Calculated properties

At the PBE level, V$_{3}$MoO$_{6}$ (R3, no. 146) (+2.4% uniaxial deformation along [0001]) (remark: doubtful) shows a density of electronic states g(E) within roughly 0.2 eV on either side of the Fermi level of 0.323 states/eV per atom, a spin polarisation near the Fermi level of 60.26 %, a largest atomic spin magnetic moment of 1.296 μB, a strain-induced change in total energy of 3.645 meV atom⁻¹ and an axial stress under uniaxial loading (tensile positive) of 5.309 GPa.